zinc-blende CdTe, F_Te defect, charge +1, atom: Cd with 1 F at 2.22 Å and 3 Te at 2.82 to 2.89 Å, 2.2 Å from the defect by DFT-r2SCAN -> ground-state Bader charge of Cd 0.81 e, shift in the QTAIM atomic charge of Cd from its value in the defect-free crystal 0.21 e
ZrSi2 (Cmcm), Cd migration by the vacancy mechanism, on Si's site, paired with a vacancy of Si, axes c < a < b by DFT-r2SCAN -> net atomic charge of Cd from Bader analysis, lowest-energy state -0.20 e, magnetic moment of Cd in the lowest-energy state 0 μB, relaxation volume in the lowest-energy state 1.9 Å³, closest Cd-Si contact in the lowest-energy structure 2.67 Å, closest Cd-Zr contact in the lowest-energy structure 2.92 Å